First-principles data

crystal	system	theory	remark	result
bare Mo(110)	dichlorobis(cyclopentadienyl)hafnium adsorbed, 1.12 nm² cell	transition-state theory on rev-vdW-DF2//r2SCAN+rVV10	this method missed its lab check on desorption	Arrhenius activation energy Ea,des for desorption of the intact molecule, T = 250 °C 2.05 eV; log10 k_des (k_des in s⁻¹) for desorption of the intact molecule at 150 °C -6.3; log10 k_des (k_des in s⁻¹) for desorption of the intact molecule at 250 °C -1.6; log10 k_des (k_des in s⁻¹) for desorption of the intact molecule at 350 °C 1.6; log10 k_des (k_des in s⁻¹) for desorption of the intact molecule at 450 °C 3.8
amorphous SiO2 with 4.1 OH per 100 Å² of surface	RuO4 adsorbed on a full inhibitor layer of (dimethylamino)trimethylsilane (bound by SiMe3(NMe2) + H* → SiC3H9* + C2H7N; 2.8 per nm²), less one molecule per cell,, simulation cell cross-section 1.45 nm²	transition-state theory on rev-vdW-DF2//r2SCAN+rVV10	not checked against measurements; one patch of a glass that a learned potential made; the slab has a lower form; with estimated vibrations	Arrhenius activation energy Ea,des for desorption of the intact molecule, T = 250 °C 0.25 eV; log10 k_des (k_des in s⁻¹) for desorption of the intact molecule at 150 °C 12.3; log10 k_des (k_des in s⁻¹) for desorption of the intact molecule at 250 °C 12.9
clean Ru(0001)	HfI4 adsorbed on a full inhibitor layer of trimethoxy(propyl)silane (bound by Si(nPr)(OMe)3 → SiC6H15O3* + ½ H2; 1.9 per nm²), simulation cell cross-section 1.57 nm²	transition-state theory on optB88-vdW//r2SCAN+rVV10	not checked against measurements; with estimated vibrations	Arrhenius activation energy Ea,des for desorption of the intact molecule, T = 250 °C 0.74 eV; log10 k_des (k_des in s⁻¹) for desorption of the intact molecule at 150 °C 9.0; log10 k_des (k_des in s⁻¹) for desorption of the intact molecule at 250 °C 10.7; log10 k_des (k_des in s⁻¹) for desorption of the intact molecule at 350 °C 11.8
amorphous TiO2 with 4.1 OH per nm²	MoO2Cl2 adsorbed on a full inhibitor layer of butanethiol (bound by BuSH + OH* → C4H9S* + H2O; 2.7 per nm²), 1.46 nm² cell	transition-state theory on optB88-vdW//r2SCAN+rVV10	not checked against measurements; one patch of a glass that a learned potential made; with estimated vibrations	Arrhenius activation energy Ea,des for desorption of the intact molecule, T = 400 °C 1.30 eV; log10 k_des (k_des in s⁻¹) for desorption of the intact molecule at 250 °C 5.3; log10 k_des (k_des in s⁻¹) for desorption of the intact molecule at 400 °C 8.1; log10 k_des (k_des in s⁻¹) for desorption of the intact molecule at 550 °C 9.9
clean W(110)	H2 adsorbed on a full inhibitor layer of benzaldehyde (bound by benzaldehyde → C7H5O* + ½ H2; 2.0 per nm²), simulation cell cross-section 1.48 nm²	transition-state theory on r2SCAN+rVV10	this method missed its lab check on layers' densities and losses	Arrhenius activation energy Ea,des for desorption of the intact molecule, T = 250 °C 0.03 eV; log10(A_des / s⁻¹) for molecular desorption at 250 °C 12.9; log10 k_des (k_des in s⁻¹) for desorption of the intact molecule at 150 °C 12.5; log10 k_des (k_des in s⁻¹) for desorption of the intact molecule at 250 °C 12.6; log10 k_des (k_des in s⁻¹) for desorption of the intact molecule at 350 °C 12.6; log10 k_des (k_des in s⁻¹) for desorption of the intact molecule at 450 °C 12.6
clean Co(0001)	bis(cyclopentadienyl)cobalt adsorbed on a full inhibitor layer of aniline (bound by aniline → C6H6N* + ½ H2; 2.0 per nm²), simulation cell cross-section 1.47 nm²	transition-state theory on rev-vdW-DF2//r2SCAN+rVV10	not checked against measurements; its electronic state is in doubt; the inhibitors move aside, over an unknown barrier; with estimated vibrations	Arrhenius activation energy Ea,des for desorption of the intact molecule, T = 250 °C 0.82 eV; log10 k_des (k_des in s⁻¹) for desorption of the intact molecule at 150 °C 6.7; log10 k_des (k_des in s⁻¹) for desorption of the intact molecule at 250 °C 8.6; log10 k_des (k_des in s⁻¹) for desorption of the intact molecule at 350 °C 9.9
amorphous Si3N4 surface with 4.3 NH2 nm⁻² and 4.3 NH nm⁻²	MoCl5 adsorbed on a full inhibitor layer of 1,2,4-triazole (bound by triazole + NH2* → C2H2N3* + NH3; 3.4 per nm²), less one molecule per cell,, simulation cell cross-section 1.16 nm²	transition-state theory on HSE06-D3(BJ)//r2SCAN+rVV10	not checked against measurements; one patch of a glass that a learned potential made; the slab has a lower form; with estimated vibrations	Arrhenius activation energy Ea,des for desorption of the intact molecule, T = 400 °C 1.67 eV; log10 k_des (k_des in s⁻¹) for desorption of the intact molecule at 250 °C 2.1; log10 k_des (k_des in s⁻¹) for desorption of the intact molecule at 400 °C 5.7; log10 k_des (k_des in s⁻¹) for desorption of the intact molecule at 550 °C 7.9
clean Cu(111)	bis(ethylcyclopentadienyl)ruthenium adsorbed on a full inhibitor layer of acetylacetone (enol) (bound by Hacac → C5H7O2* + ½ H2; 2.7 per nm²), less one molecule per cell,, simulation cell cross-section 1.48 nm²	transition-state theory on r2SCAN+rVV10	not checked against measurements; the inhibitors move aside, over an unknown barrier; with estimated vibrations	Arrhenius activation energy Ea,des for desorption of the intact molecule, T = 250 °C 0.92 eV; log10(A_des / s⁻¹) for molecular desorption at 250 °C 18.2; log10 k_des (k_des in s⁻¹) for desorption of the intact molecule at 150 °C 7.2; log10 k_des (k_des in s⁻¹) for desorption of the intact molecule at 250 °C 9.3; log10 k_des (k_des in s⁻¹) for desorption of the intact molecule at 350 °C 10.8
amorphous Al2O3 with 7.2 OH per nm²	tetrakis(dimethylamido)hafnium adsorbed on a full inhibitor layer of ethanol (bound by EtOH + OH* → C2H5O* + H2O; 5.4 per nm²), 1.11 nm² cell	transition-state theory on r2SCAN+rVV10	not checked against measurements; one patch of a glass that a learned potential made; the slab has a lower form; with estimated vibrations	Arrhenius activation energy Ea,des for desorption of the intact molecule, T = 250 °C 0.70 eV; log10(A_des / s⁻¹) for molecular desorption at 250 °C 19.1; log10 k_des (k_des in s⁻¹) for desorption of the intact molecule at 150 °C 10.7; log10 k_des (k_des in s⁻¹) for desorption of the intact molecule at 250 °C 12.3
bare C54-TiSi2(001)	HfCl4 adsorbed on a full inhibitor layer of butanal (bound by butanal → C4H7O* + H*; 3.8 per nm²), 1.57 nm² cell	transition-state theory on rev-vdW-DF2//r2SCAN+rVV10	not checked against measurements; the inhibitors move aside, over an unknown barrier; the slab has a lower form; with estimated vibrations	Arrhenius activation energy Ea,des for desorption of the intact molecule, T = 250 °C 1.24 eV; log10 k_des (k_des in s⁻¹) for desorption of the intact molecule at 150 °C 2.8; log10 k_des (k_des in s⁻¹) for desorption of the intact molecule at 250 °C 5.7; log10 k_des (k_des in s⁻¹) for desorption of the intact molecule at 350 °C 7.6
clean Pt(111)	MoO2Cl2 adsorbed on a full inhibitor layer of aniline (bound by aniline → aniline*; 1.8 per nm²), less one molecule per cell,, simulation cell cross-section 1.67 nm²	transition-state theory on rev-vdW-DF2//r2SCAN+rVV10	not checked against measurements; with estimated vibrations	Arrhenius activation energy Ea,des for desorption of the intact molecule, T = 400 °C 1.56 eV; log10 k_des (k_des in s⁻¹) for desorption of the intact molecule at 250 °C 2.4; log10 k_des (k_des in s⁻¹) for desorption of the intact molecule at 400 °C 5.7; log10 k_des (k_des in s⁻¹) for desorption of the intact molecule at 550 °C 7.8
bare TiN(100)	WCl5 adsorbed on a full inhibitor layer of acetic acid (bound by AcOH → C2H3O2* + ½ H2; 5.6 per nm²), 1.78 nm² cell	transition-state theory on rev-vdW-DF2//r2SCAN+rVV10	not checked against measurements; each molecule is taken to wait as the bound ion; the adsorbed precursor is ionized, so this holds only at about one per cell; with estimated vibrations	Arrhenius activation energy Ea,des for desorption of the intact molecule, T = 400 °C 0.95 eV; log10 k_des (k_des in s⁻¹) for desorption of the intact molecule at 250 °C 7.8; log10 k_des (k_des in s⁻¹) for desorption of the intact molecule at 400 °C 9.9; log10 k_des (k_des in s⁻¹) for desorption of the intact molecule at 550 °C 11.2